First-principles data

[transition-state theory on rev-vdW-DF2//r²SCAN+rVV10] hydroxylated monoclinic ZrO2(-111) facet bearing 4.5 bridging OH groups per square nanometer, H2 adsorbed on a full inhibitor layer of bis(dimethylamino)dimethylsilane (bound by SiMe2(NMe2)2 + H* → SiC4H12N* + C2H7N; 2.3 per nm²), supercell area 1.33 nm², p_gas = 10 Pa (remark: r2SCAN+rVV10 missed its lab check on layers' densities and losses): log10 of the equilibrium fractional coverage by the intact molecule, ignoring reactions (250 °C) = -9.5
[PBE0-D3(BJ)] gaseous Ir(iPr-amd)3, iPr-amd: N,N'-diisopropylacetamidinato: dipole moment = 0.07 D, HOMO energy = -4.49 eV, computed HOMO-LUMO gap = 4.27 eV, zero-point energy = 1934.5 kJ/mol, standard entropy at 298 K = 954 J/(mol K), harmonic wavenumber of the strongest infrared band = 1596 cm-1
[harmonic transition-state theory on rev-vdW-DF2] Ta(CH3O)3(NH)* → Ta(CH3O)3* + NH* on the N-terminated ε-TaN(10-11) surface (remark: this method missed its lab check on barriers; the saddle has no imaginary mode on a rigid slab): log10 of the forward rate constant in s⁻¹ (200 °C) = 7.6, log10 of the forward rate constant in s⁻¹ (300 °C) = 8.6, log10 of the forward rate constant in s⁻¹ (400 °C) = 9.4, log10 of the backward rate constant in s⁻¹ (300 °C, per site at unit coverages) = 7.4
[r²SCAN+rVV10 on rescaled rev-vdW-DF2 geometries] W_Mo in MoSi2(10-11) (hexagonal, Si termination, site depth 4.6 Å) (remark: the same calculation in rev-vdW-DF2 missed its lab check on pure metals): substitution energy (W taken from solid W, Mo returned to solid Mo) = 0.52 eV